Task: estimate the r²SCAN+rVV10 result for a t-HfO2 (101) slab in vacuum (P42/nmc, 5 cation layers) (4 adsorbed H2O per face per 45 Å² surface unit cell, indices based on a 3.6 × 3.6 × 5.2 Å unit cell) (remark: not checked against measurements; it may have no barrier to the lower form; some molecules are loosely bound and turn easily; sensitive to the arrangement of H; only metastable).
Answer: mean cation Bader charge in cation layer 1 (counted from the face with the higher vacuum level) 2.67 e, mean cation Bader charge in cation layer 2 (counted from the face with the higher vacuum level) 2.67 e, mean cation Bader charge in cation layer 3 (counted from the face with the higher vacuum level) 2.67 e, mean cation Bader charge in cation layer 4 (counted from the face with the higher vacuum level) 2.67 e and mean cation Bader charge in cation layer 5 (counted from the face with the higher vacuum level) 2.66 e

Task: estimate the r²SCAN+rVV10 result for a t-ZrO2 (101) slab in vacuum (P42/nmc, 6 cation layers) (indices based on a 3.6 × 3.6 × 5.2 Å unit cell, 1×2 in-plane supercell, no adsorbates) (remark: not checked against measurements).
Answer: mean cation Bader charge in cation layer 1 (counted from the surface, mean of both faces) 2.66 e, mean cation Bader charge in cation layer 2 (counted from the surface, mean of both faces) 2.69 e and mean cation Bader charge in cation layer 3 (counted from the surface, mean of both faces) 2.69 e

Task: estimate the r²SCAN+rVV10 result for a t-Hf0.5Zr0.5O2 (110) slab in vacuum (P42/nmc, 6 cation layers) (1 HCl adsorbed on each side of the slab per 26 Å² cell, Hf and Zr on alternating planes, indexed to a 3.6 × 3.6 × 5.2 Å bulk cell) (remark: not checked against measurements; it may have no barrier to the lower form; only metastable).
Answer: mean cation Bader charge in cation layer 1 (counted from the surface, mean of both faces) 2.61 e, mean cation Bader charge in cation layer 2 (counted from the surface, mean of both faces) 2.66 e and mean cation Bader charge in cation layer 3 (counted from the surface, mean of both faces) 2.68 e

Q: What does r²SCAN+rVV10 give for a free-standing (110) film of 10 cation layers cut from anatase (I41/amd) TiO2 (bare) (remark: not checked against measurements)?
A: The mean cation Bader charge in cation layer 1 (counted from the surface, mean of both faces) is 2.21 e, the mean cation Bader charge in cation layer 2 (counted from the surface, mean of both faces) is 2.28 e, the mean cation Bader charge in cation layer 3 (counted from the surface, mean of both faces) is 2.35 e, the mean cation Bader charge in cation layer 4 (counted from the surface, mean of both faces) is 2.35 e and the mean cation Bader charge in cation layer 5 (counted from the surface, mean of both faces) is 2.35 e.